DFT results

| Formula | Symmetry | Theory | Formation energy [eV/atom] | lab value |
|---|---|---|---|---|
| Ni$_{6}$SiTi | P4/mmm, tetragonal | r²SCAN | -0.43 | - |
| hafnium silicon selenide | P4/nmm, tetragonal | r²SCAN | -1.10 | - |
| PdSeO4 | C2/c | HSE | -0.54 | - |
| Ir$_{3}$O$_{8}$Ru | Immm, orthorhombic | r²SCAN | -1.02 | - |
| Al$_{12}$Mg$_{16}$Tm | I$\bar{4}$3m, cubic | r²SCAN | -0.07 | - |
| ClNdPd | P$\bar{3}$m1, trigonal | r2SCAN+rVV10 | -1.57 | - |
| MgN$_{2}$Ti | R$\bar{3}$m, rhombohedral | r2SCANh | -1.59 | - |
| Th2Zn2Te | R-3m | r2SCAN+rVV10 | -0.74 | - |
| VB3 | C2/m | r²SCAN | -0.55 | - |
| B$_{2}$Nb$_{2}$Os | P4/mnc, tetragonal | r²SCAN | -0.67 | - |
| half-Heusler FeTeTi | - | r2SCAN+rVV10 | -0.44 | - |
| diyttrium trisulfide | C2/m, monoclinic | r²SCAN | -2.32 | Y2S3 (P21/m): formation enthalpy = -1180 kJ/mol (298 K) |
| pseudowollastonite-type barium metagermanate | - | r2SCANh | -2.52 | - |
| NaCu4As2 | R-3m | r2SCAN+rVV10 | -0.18 | - |
| ordered Ga$_{0.75}$Al$_{0.25}$Sb | P$\bar{4}$3m, cubic | HSE | -0.26 | - |
| CdIn2Se4 | I-42m | r2SCAN+rVV10 | -0.71 | - |
| Ba$_{6}$Ni$_{25}$S$_{27}$ | Pm$\bar{3}$m, cubic | r²SCAN | -0.83 | - |
| Al$_{4}$CdSSb$_{4}$ | R3m, rhombohedral | r2SCAN+rVV10 | -0.36 | - |
| CdGeLi$_{2}$Te$_{4}$ | I$\bar{4}$2m, tetragonal | r2SCAN+rVV10 | -0.58 | - |
| Cu$_{6}$Li$_{5}$O$_{28}$P$_{8}$ | P$\bar{1}$, triclinic | r2SCAN+U | -2.13 | - |
| CoRu6Si | P4/mmm | r²SCAN | 0.06 | - |
| bismuth sesquioxide | Pccn, orthorhombic | HSE | -1.11 | Bi2O3 (P21/c): formation enthalpy = -578.2 kJ/mol (298 K) |
| Mo$_{3}$W$_{4}$ | I4/mmm, tetragonal | r²SCAN | 0.00 | - |
| silver orthosilicate | P4$_{2}$/n, tetragonal | r²SCAN | -1.12 | - |
| Ga$_{4}$S$_{2}$Se$_{3}$ | C2/m, monoclinic | r2SCAN+rVV10 | -0.54 | - |
| Ag$_{4}$Mo$_{5}$O$_{17}$ | P$\bar{1}$, triclinic | r²SCAN | -1.67 | - |
| Ge$_{10}$Ir$_{4}$Y$_{5}$ | P4/mbm, tetragonal | r²SCAN | -0.84 | - |
| HgPSb | R3m, rhombohedral | rev-vdW-DF2 | 0.11 | - |
| OsTi$_{5}$ | C2/m, monoclinic | r²SCAN | -0.29 | - |
| Cu$_{4}$RbSe$_{3}$ | P4/mmm, tetragonal | r2SCAN+rVV10 | -0.45 | - |
| AgSb$_{3}$Sn$_{2}$ | P$\bar{3}$m1, trigonal | r²SCAN | 0.09 | - |
| ordered CaTe$_{0.25}$Se$_{0.75}$ | R3m, rhombohedral | r2SCAN+rVV10 | -1.88 | - |